At the r2SCAN+rVV10 level, a free-standing (101) film of 6 cation layers cut from tetragonal (P42/nmc) ZrO2 (indexed on a 3.6 × 3.6 × 5.2 Å cell, bare, doped with 1 La for Zr and 1 F for O per 45 Å² cell, dopants in the middle layers) (remark: not checked against measurements; the k-mesh can miss a band edge) shows an ionization potential (IP) at the face with the higher vacuum level of 7.16 eV, an E_vac − E_VBM at the surface with the lower E_vac of 6.94 eV, an electron affinity χ on the side with the higher vacuum level of 3.05 eV, an electron affinity of the surface with the lower vacuum level of 2.83 eV and a calculated band gap (counting any surface states) of 4.1 eV.
According to harmonic transition-state theory on optB88-vdW//rev-vdW-DF2, surface decomposition of AlH2F* to AlH2* + F* on the Al termination of NiAl(100) (remark: the same calculation in rev-vdW-DF2 missed its lab check on barriers) has a decadic logarithm of the forward rate coefficient in s⁻¹ at 200 °C of 8.5, a decadic logarithm of the forward rate coefficient in s⁻¹ at 300 °C of 9.2, a decadic logarithm of the forward rate coefficient in s⁻¹ at 400 °C of 9.7, a log10(k_rev/s⁻¹) at 300 °C, per site at unit coverages of 7.3 and a log10 of the reactive sticking coefficient at 300 °C of 0.0.
At the HSE06-D3(BJ)//r2SCAN+rVV10 level, the reaction Ga(NMe2)* + Cl* + HNMe2(g) → Ga(NMe2)2* + HCl(g) at a top Ga atom (originally bonded to 3 N and 2 Cl) on GaN(0001) with three Cl for every four top Ga atoms (1.05 nm² cell) (remark: not checked against measurements; a state may be metastable; the polar slab has an unscreened field) shows a ΔE of ligand uptake of 2.29 eV.
At the HSE06 ΔSCF level, a Si atom (bonded to 2 O at 1.60 to 1.61 Å, 1 N at 1.84 Å and 1 Si at 2.48 Å; 1.5 Å from the defect's centre; 0.9 Å into the amorphous SiO2 from the interface) at an O vacancy (charge 0; 1.4 Å into the amorphous SiO2 from the interface) in a stack of SiO2-on-GaN heterostructure with (1-100) substrate orientation (remark: atoms' shifts narrowly missed their lab check; one small model of the interface; the frozen core made Si's shifts 12% too large in test molecules) shows a Si 2p binding energy shift relative to the average inside the defect-free amorphous SiO2 of -1.43 eV.
At the r2SCAN+rVV10 level, the removal of one surface atom as SiCl4(g) on initially bare Si(111), with adatoms and rest atoms (2×2), after adsorbing 10.4 Cl per nm² (1.53 nm² cell) (remark: not checked against measurements; a rebuilt layer, which a real surface needn't reach; an upper bound) shows a removal energy at the easiest site found, with any ligands taken from the surface of 1.40 eV.
At the r2SCAN+rVV10 level, zb-Al0.67Sc0.33N with 2.08% P on the anion sublattice (stress-free, one quasi-random Al32Sc16PN47 cell) shows an effective coordination number (ECN) of P of 4.0 and a mean interatomic distance from P to its bonded neighbors of 2.271 angstrom.
According to PBEsol on r2SCAN geometries, a primary W recoil in Se2 W1 (2H polytype, bonded to 6 Se, 150-atom cell at 0 K, at r2SCAN+rVV10's lattice, kicked along [0.69 0.31 -1 -0.51], 31° from pointing at a bonded neighbour, on a line that passes 1.3 Å from the Se atom 2.2 Å ahead, one trajectory after a recoil of 27.1 eV) (remark: not checked against measurements) has an E_stored (relaxed defect configuration) of 9.04 eV.
At the PBE0-D3(BJ)/SMD//B3LYP-D4 level, the Si-H bond of Si(SiH3)2F-H, a model cluster for silicon, oxidized by aqueous H2O2 in the presence of HCl (3 further explicit waters, etchant at 1 mol/L, its parts already together, multistep oxidation) (remark: this method missed its lab check; the change with temperature is unreliable) shows a log10 of the Eyring rate constant per bond (s⁻¹) at 80 °C and 1 M preassociated etchant of -4.0.
According to hybrid DFT (HSE06), the point defect Ir_{Zr} in monoclinic ZrO2 [P21/c, no. 14] (charge +2, spin 3/2, about C1 symmetry, nucleus: Zr with 7 O at 2.03 to 2.42 Å, 3.4 Å from the atom with the most spin) (remark: not checked against measurements) has a quadrupole interaction constant eQV_zz/h for zirconium-91 of -33.6 MHz and an EFG asymmetry (V_xx − V_yy)/V_zz of 0.55.
At the RPBE on r2SCAN+rVV10 geometries level, a ferroelectric Pca2_1 ZrO2(111) film sandwiched between Ru(0001) electrodes under short-circuit conditions (6 cation planes thick, hcp Ru strained to fit the film, abrupt single-domain model, polarization counted from cubic fluorite, with 1/2 F added for each outermost cation at its top interface, polarized away from the top interface) (remark: not checked against measurements) shows a shift in the top-electrode electron injection barrier, referenced to the stoichiometric interface of 0.04 eV.
According to DFT (r2SCAN), a Ga atom (bonded to 4 O; 2.35 Å from the defect) at two interstitial H from a split H2 (charge 0; as one H on metal and a hydroxyl; the metals nearest to either H are Zn at 1.9 Å, In at 1.9 Å, Ga at 2.4 Å, In at 2.5 Å and Zn at 3.2 Å) in low-density non-crystalline InGaZnO4 (mass density 4.75 g/cm³) (remark: such values missed their lab check; a learned potential made the glass) has a ⁷¹Ga quadrupolar coupling constant C_Q of -18.5 MHz and an electric-field-gradient (EFG) asymmetry η of 0.16.
According to LAK ΔSCF on r2SCAN geometries, an O atom (neighbours Ga at 1.81 Å (which has 4 O), Ga at 1.84 Å (4 O), Ga at 1.95 Å (4 O)) in Ga2O3 with an amorphous structure (defect-free, quenched sample 7) (remark: not checked against measurements; a learned potential made the glass) has an O 1s binding energy relative to the average for oxygen in the defect-free film of 0.70 eV.